Calculated properties

formula; symmetry; case; functional; remark; result
polar Pca2₁ phase of Hf0.5Zr0.5O2 with 6.25 cat.% Ti; -; (111) layer under equibiaxial strain of +1%, one Hf15Zr15Ti2O64 special quasi-random cell, domain-wall-free switching with interchange of spacer and polar sublayers; PBEsol; "the same calculation in r2SCAN+rVV10 missed its lab check; another path to the same state is lower; real films switch at far lower fields"; "intrinsic coercive field for forward switching, from the steepest slope of the energy path 11.6 MV/cm; intrinsic Ec from the steepest slope of the path (backward) 11.7 MV/cm"
substoichiometric polar Pca2_1 ZrO2 with uncompensated oxygen vacancies occupying 1.56% of the O sublattice; -; Zr32O63 cell, zero applied stress, homogeneous P reversal with polar → spacer and spacer → polar layer transformation; r2SCAN+rVV10; -; "mean anion displacement relative to the cations 0.582 Å; path-averaged effective charge of an anion -2.00 e"
gaseous Sb(NMe2); -; -; ωB97M-V//PBE0-D3(BJ); a ground state's spin is unsure; spin multiplicity 2S+1 of the electronic ground state 3
the gas-phase dissociation SiH3(iPr-amd) → SiH2(iPr-amd) + H; -; iPr-amd: N,N'-diisopropylacetamidinato; PBE0-D3(BJ)//ωB97X-D3(BJ); not checked against measurements; bond dissociation energy (BDE) at 0 K 3.53 eV
dissociation of adsorbed Ta(CH3)3Cl into Ta(CH3)3* and Cl* on Al-terminated Al3Ta(110); -; -; rev-vdW-DF2; this method missed its lab check; forward barrier Ea,fwd, referenced to the adsorbed reactant 0.52 eV
PtAl2 (platinum dialuminide); #225; (111) surface, outer planes as cut: Al/Pt/Al/Al at depths of 0.0/0.9/1.7/3.4 Å; optB88-vdW//rev-vdW-DF2; not checked against measurements; work function Φ 4.33 eV
gaseous CoBr(CO)3; -; name: bromotricarbonylcobalt; binary-encounter-Bethe (BEB) theory on Hartree-Fock orbitals with an ωB97M-V threshold; "not checked against measurements; Hartree-Fock's electronic state may differ from DFT's; a ground state's spin is unsure"; "ionization rate constant Kiz for Maxwellian electrons at Te = 2 eV 3.8e-16 m³/s; ionization rate constant Kiz for Maxwellian electrons at Te = 3 eV 2.8e-15 m³/s; ionization rate constant Kiz for Maxwellian electrons at Te = 5 eV 1.7e-14 m³/s; ionization rate constant Kiz for Maxwellian electrons at Te = 10 eV 8.7e-14 m³/s"
TiSi2 (titanium disilicide); #70; carbon trapped by the silicon vacancy, C coordination: 3 Si + 1 Ti, vacancy E_f included, reference states: C (diamond) and pure Si; r2SCAN+rVV10 on rescaled r2SCAN geometries; not checked against measurements; energy of solution ΔE_sol (ZPE not included) 3.05 eV